When Au3InMg (space group P21/m) is calculated with r2SCAN meta-GGA, the computed E_g (with SOC) is 0.00 eV.

When Sr2AuIn3 (space group Fmmm) is calculated with r2SCAN meta-GGA, the computed E_g (with SOC) is 0.00 eV.